* zinc-blende AlP (F-43m), Sr on Al's site: r2SCAN unpaired electrons (charge +1) 0.0, unpaired electrons (charge 0) 1, unpaired electrons (charge -1) 0.0